{"formula": "CsHgBiBr3Cl3", "sg": "P1", "xc": "GGA-PBEsol", "remark": "doubtful: it relaxed to a cell whose proportions differ from the given one's by over 8%", "G_VRH [GPa]": 3.34, "VRH-averaged elastic modulus E [GPa]": 8.93, "Hill-averaged Poisson ratio": 0.337, "speed of sound (longitudinal, polycrystalline) [km s⁻¹]": 1.781, "polycrystalline shear wave velocity [km s⁻¹]": 0.883}